r²SCAN predicts that Ag3BiSb2S6 (space group P-1) has a m<sub>h</sub>* at 14° from [101] of 0.46 mₑ, a hole effective mass m<sub>h</sub>* at 21° from [010] of 0.68 mₑ and a m<sub>h</sub>* at 15° from [1−1−1] of 1.2 mₑ.
r2SCAN+rVV10 predicts that C<sub>3</sub>H<sub>14</sub>F<sub>2</sub>N<sub>2</sub>O<sub>13</sub>S<sub>2</sub>U<sub>2</sub> (space group P2<sub>1</sub>, monoclinic) has an effective hole mass parallel to b of 16 mₑ and a m*<sub>h</sub>,a of 17 mₑ.
r²SCAN gives PrSiBO5 (space group P31) a hole effective mass along the c axis of 0.87 mₑ.
r²SCAN predicts that BaV2O6 (space group P21/c) has a hole effective mass along the c axis of 1.4 mₑ and an effective hole mass parallel to b of 1.6 mₑ.
r2SCAN+U+rVV10 predicts that Cs<sub>5</sub>RbZnCoO<sub>5</sub> (space group Cm, monoclinic) has a m<sub>h</sub>* (⊥ ab plane) of 31 mₑ and an effective hole mass parallel to b of 37 mₑ.
r²SCAN predicts that Gd<sub>5</sub>Lu<sub>3</sub>O<sub>12</sub> (space group I2<sub>1</sub>2<sub>1</sub>2<sub>1</sub>, orthorhombic) has a m*<sub>h</sub>,a of 4.4 mₑ, an effective hole mass parallel to b of 5.5 mₑ and a hole effective mass along the c axis of 7.3 mₑ.
r²SCAN gives BaPbTeO6 (space group P312) a m<sub>h</sub> (∥ ab) of 7.8 mₑ and a hole effective mass along the c axis of 6.7 mₑ.
r2SCAN+rVV10 predicts that Rb<sub>2</sub>HfBr<sub>2</sub>F<sub>4</sub> (space group I4/mmm, tetragonal) has a m<sub>h</sub> (∥ ab) of 18 mₑ and a hole effective mass along the c axis of 0.70 mₑ.